Calculated properties

Calculations on the first transition state in the aqueous cleavage of the In-N bond of [In(OH)3-NH2]⁻ (a cluster model of InN in an alkali) by HF with H3O⁺ (3 further explicit waters, etchant at 1 mol/L, its parts already together, a path on which the metal first binds the new group; at this point: In-F forms) with ωB97M-V/SMD//B3LYP-D4 yield a In-N Wiberg bond order (bond to the leaving group) of 0.39, an intrinsic atomic orbital charge on the central In of 1.60 e, an intrinsic atomic orbital charge on the leaving N of -0.80 e and a In-F Wiberg bond order (forming bond) of 0.10.
Calculations on TS2 for In–N bond cleavage in In(OH)2(H2O)-NHIn(OH)2(H2O) (InN cluster model) by aqueous HF2⁻ (3 further explicit waters, etchant at 1 mol/L, a path on which the metal first binds the new group; at this point: In-F forms) with ωB97M-V/SMD//B3LYP-D4 yield a In-N Wiberg bond order (bond to the leaving group) of 0.47, an intrinsic atomic orbital charge on the central In of 1.56 e, an intrinsic atomic orbital charge on the leaving N of -1.01 e and a In-F Wiberg bond order (forming bond) of 0.09.
With ωB97M-V/SMD//B3LYP-D4, we obtain for the intermediate in the aqueous cleavage of the In-N bond of [In(OH)3-NH2]⁻ (a cluster model of InN in an alkali) by F⁻ (3 further explicit waters, etchant at 1 mol/L, a path on which the metal first binds the new group; at this point: with the bond whole and a new group other than water on the metal) (remark: continuum solvation is poor at so high a charge) a In-N Wiberg bond order (bond to the leaving group) of 0.29, an intrinsic atomic orbital charge on the central In of 1.50 e, an intrinsic atomic orbital charge on the leaving N of -0.81 e and a In-F Wiberg bond order (new bond) of 0.28.
With ωB97M-V/SMD//B3LYP-D4, we obtain for the third intermediate in the aqueous oxidation of the In-N bond of In(OH)2(H2O)-NH2 (a cluster model of InN) by Br2 (3 further explicit waters, etchant at 1 mol/L, multistep oxidation; at this point: with the bond whole and a new group other than water on the metal after the oxidant has split) a In-N Wiberg bond order (bond to the leaving group) of 0.26, an intrinsic atomic orbital charge on the central In of 1.38 e, an intrinsic atomic orbital charge on the leaving N of -0.69 e and a In-Br Wiberg bond order (new bond) of 0.79.